Calculated properties

- carbon (Fd-3m), C self-interstitial, N↑ − N↓ equivalent to 1 μB at q = +1 and 0 μB at q = 0: HSE06 (remark: the spin is unsure; may be a broken-symmetry spin state; such energies were too low in their lab check) vertical luminescence energy for conduction-band electron capture, initial defect charge +1 4.03 eV, Franck-Condon photoionization energy for electron release from charge 0 4.42 eV, vertical luminescence energy for valence-band hole capture, initial defect charge 0 0.88 eV, vertical absorption energy for exciting a valence band electron to the defect at charge +1 1.27 eV
- monoclinic zirconium dioxide, O-site C, O site type: 4 × Zr at mean 2.21 Å, spin polarization 1 μB at q = +1 and 0 μB at q = 0, metastable minimum used for q = +1: DD-r2SCAN (remark: one charge is never the lowest (negative U); such values missed their lab check) vertical luminescence energy for conduction-band electron capture, initial defect charge +1 1.52 eV, Franck-Condon photoionization energy for electron release from charge 0 3.92 eV
- β-gallium(III) oxide, Ga-site Ti next to a missing O atom, mean bond lengths 2.00 Å to the 6 O neighbours of the Ga site and 2.01 Å to the 4 Ga neighbours of the O site, net magnetization 0 μB at charge +3 and 1 μB at charge +2: HSE06 (remark: one charge is never the lowest (negative U); the pair isn't bound at some charges; the host also self-traps holes; such energies were too low in their lab check) vertical luminescence energy for valence-band hole capture, initial defect charge +2 1.79 eV, vertical absorption energy for exciting a valence band electron to the defect at charge +3 3.96 eV
- theta-aluminum oxide, missing O atom, O site type: 3 × Al at mean 1.79 Å, spin polarization 1 μB at q = +1 and 0 μB at q = 0, metastable minimum used for q = +1: r2SCAN (remark: one charge is never the lowest (negative U); such energies were too low in their lab check) vertical luminescence energy for conduction-band electron capture, initial defect charge +1 2.09 eV, Franck-Condon photoionization energy for electron release from charge 0 5.09 eV, vertical luminescence energy for valence-band hole capture, initial defect charge 0 0.48 eV, vertical absorption energy for exciting a valence band electron to the defect at charge +1 3.48 eV
- 4H-silicon carbide, C antisite on the Si site next to C-site F, Si_h–C_k site pair, total magnetization 1 μ_B (q = +2) and 0 μ_B (q = +1): HISS (remark: may be a broken-symmetry spin state; such values missed their lab check) vertical luminescence energy for conduction-band electron capture, initial defect charge +2 0.98 eV, Franck-Condon photoionization energy for electron release from charge +1 2.28 eV, vertical luminescence energy for valence-band hole capture, initial defect charge +1 1.40 eV, vertical absorption energy for exciting a valence band electron to the defect at charge +2 2.70 eV
- α-quartz silica, oxygen divacancy, spin magnetic moments of 1 and 0 μB in charge states +1 and 0, respectively, metastable in charge state +1: HISS (remark: one charge is never the lowest (negative U); such values missed their lab check) vertical luminescence energy for conduction-band electron capture, initial defect charge +1 4.33 eV, Franck-Condon photoionization energy for electron release from charge 0 8.57 eV, vertical luminescence energy for valence-band hole capture, initial defect charge 0 0.41 eV, vertical absorption energy for exciting a valence band electron to the defect at charge +1 4.64 eV
- hexagonal La2O3 (P-3m1), Co on La's site, net spin 4 μB at charge 0 and 3 μB at charge -1: HSE06 (remark: the host also self-traps holes; such energies were too low in their lab check) vertical luminescence energy for valence-band hole capture, initial defect charge -1 0.81 eV, vertical absorption energy for exciting a valence band electron to the defect at charge 0 3.37 eV
- rutile TiO2 (P42/mnm), Tc on Ti's site, net spin 2 μB at charge +1 and 3 μB at charge 0: DD-r2SCAN (remark: depends on the cell's size; the host also self-traps holes; such values missed their lab check) vertical luminescence energy for valence-band hole capture, initial defect charge 0 0.59 eV, vertical absorption energy for exciting a valence band electron to the defect at charge +1 2.38 eV
- baddeleyite-type hafnia, Hf-site W next to a missing O atom, on the 3-fold Hf-coordinated O site (mean O–Hf 2.08 Å), magnetic moment 2 μB in the +2 charge state and 1 μB in the +1 state, metastable configuration for charges +2 and +1: DD-r2SCAN (remark: such values missed their lab check) vertical luminescence energy for conduction-band electron capture, initial defect charge +2 1.72 eV, Franck-Condon photoionization energy for electron release from charge +1 3.68 eV
- ZB indium phosphide, P antisite on the In site, spin magnetic moments of 1 and 0 μB in charge states +1 and 0, respectively, metastable in charge state 0: HISS (remark: such values missed their lab check) vertical luminescence energy for conduction-band electron capture, initial defect charge +1 0.16 eV, Franck-Condon photoionization energy for electron release from charge 0 0.66 eV, vertical luminescence energy for valence-band hole capture, initial defect charge 0 1.07 eV, vertical absorption energy for exciting a valence band electron to the defect at charge +1 1.57 eV
- c-boron arsenide, B-site Cu, N↑ − N↓ equivalent to 2 μB at q = 0 and 1 μB at q = -1: HSE06 (remark: the spin is unsure; such energies were too low in their lab check) vertical luminescence energy for conduction-band electron capture, initial defect charge 0 1.28 eV, Franck-Condon photoionization energy for electron release from charge -1 1.49 eV, vertical luminescence energy for valence-band hole capture, initial defect charge -1 0.33 eV, vertical absorption energy for exciting a valence band electron to the defect at charge 0 0.54 eV
- zincblende gallium antimonide (F-43m), Ga-site Cr, N↑ − N↓ equivalent to 3 μB at q = 0 and 4 μB at q = -1: r2SCAN (remark: may be a broken-symmetry spin state; such energies were too low in their lab check) vertical luminescence energy for conduction-band electron capture, initial defect charge 0 0.07 eV, Franck-Condon photoionization energy for electron release from charge -1 0.20 eV, vertical luminescence energy for valence-band hole capture, initial defect charge -1 0.22 eV, vertical absorption energy for exciting a valence band electron to the defect at charge 0 0.35 eV
- diamond cubic Si (Fd-3m), Bi on Si's site next to Bi on Si's site, net spin 0 μB at charge +2 and 1 μB at charge +1: HSE06 (remark: one charge is never the lowest (negative U); the pair isn't bound at some charges; depends on the cell's size; such energies were too low in their lab check) vertical luminescence energy for conduction-band electron capture, initial defect charge +2 0.32 eV, Franck-Condon photoionization energy for electron release from charge +1 0.34 eV, vertical luminescence energy for valence-band hole capture, initial defect charge +1 0.79 eV, vertical absorption energy for exciting a valence band electron to the defect at charge +2 0.82 eV
- B3 aluminum arsenide, Al antisite on the As site, N↑ − N↓ equivalent to 0 μB at q = +4 and 1 μB at q = +3: r2SCAN (remark: one charge is never the lowest (negative U); one charge would lose its carrier to a band; such energies were too low in their lab check) vertical luminescence energy for conduction-band electron capture, initial defect charge +4 1.43 eV, vertical absorption energy for exciting a valence band electron to the defect at charge +4 0.37 eV
- periclase (magnesium oxide), Mg-site Tc, N↑ − N↓ equivalent to 2 μB at q = +1 and 1 μB at q = 0: r2SCAN (remark: such energies were too low in their lab check) vertical luminescence energy for conduction-band electron capture, initial defect charge +1 1.10 eV, Franck-Condon photoionization energy for electron release from charge 0 3.41 eV, vertical luminescence energy for valence-band hole capture, initial defect charge 0 2.28 eV, vertical absorption energy for exciting a valence band electron to the defect at charge +1 4.59 eV
- cubic gallium arsenide, Ga-site Ir, N↑ − N↓ equivalent to 0 μB at q = +2 and 1 μB at q = +1: DD-r2SCAN (remark: such values missed their lab check) vertical luminescence energy for conduction-band electron capture, initial defect charge +2 1.07 eV, vertical absorption energy for exciting a valence band electron to the defect at charge +2 0.28 eV
- bixbyite In2O3 (Ia-3), Ir on In's site, on the In site with 6 O neighbours at a mean 2.18 Å, net spin 3 μB at charge +3 and 2 μB at charge +2: DD-r2SCAN (remark: such values missed their lab check) vertical luminescence energy for conduction-band electron capture, initial defect charge +3 2.06 eV
- wurtzite AlN (P63mc), Pd on Al's site, net spin 1 μB at charge -2 and 0 μB at charge -3: DD-r2SCAN (remark: such values missed their lab check) vertical luminescence energy for conduction-band electron capture, initial defect charge -2 0.70 eV, Franck-Condon photoionization energy for electron release from charge -3 2.52 eV, vertical luminescence energy for valence-band hole capture, initial defect charge -3 4.12 eV, vertical absorption energy for exciting a valence band electron to the defect at charge -2 5.94 eV
- IGZO (P2/m), Ga-site Sn next to a missing Ga atom, cation-ordered structure, total magnetic moment 2 μB for q = 0 and 1 μB for q = -1: r2SCAN (remark: one charge is never the lowest (negative U); the spin is unsure; such energies were too low in their lab check) vertical luminescence energy for conduction-band electron capture, initial defect charge 0 1.05 eV, vertical absorption energy for exciting a valence band electron to the defect at charge 0 0.74 eV
- zincblende gallium phosphide (F-43m), missing P atom, N↑ − N↓ equivalent to 0 μB at q = +1 and 1 μB at q = 0: HSE06 (remark: one charge is never the lowest (negative U); such energies were too low in their lab check) vertical luminescence energy for conduction-band electron capture, initial defect charge +1 0.60 eV, Franck-Condon photoionization energy for electron release from charge 0 1.44 eV, vertical luminescence energy for valence-band hole capture, initial defect charge 0 0.82 eV, vertical absorption energy for exciting a valence band electron to the defect at charge +1 1.66 eV
- zincblende zinc sulphide (F-43m), S antisite on the Zn site, N↑ − N↓ equivalent to 0 μB at q = 0 and 1 μB at q = -1: HSE06 (remark: such energies were too low in their lab check) vertical luminescence energy for conduction-band electron capture, initial defect charge 0 0.15 eV, Franck-Condon photoionization energy for electron release from charge -1 2.35 eV, vertical luminescence energy for valence-band hole capture, initial defect charge -1 1.03 eV, vertical absorption energy for exciting a valence band electron to the defect at charge 0 3.23 eV
- HfZrO4 (Pc), Ti on Hf's site, net spin 1 μB at charge +1 and 0 μB at charge 0: HSE06 (remark: the same atoms are lower as another defect; such energies were too low in their lab check) vertical luminescence energy for conduction-band electron capture, initial defect charge +1 3.56 eV
- zincblende Si0.5Ge0.5 (F-43m), Si-site B next to a missing Si atom, ordered compound, not a random alloy, M_tot(q = +1) = 0 μB, M_tot(q = 0) = 1 μB: r2SCAN (remark: the same atoms are lower as another defect; one charge would lose its carrier to a band; such energies were too low in their lab check) vertical luminescence energy for conduction-band electron capture, initial defect charge +1 0.74 eV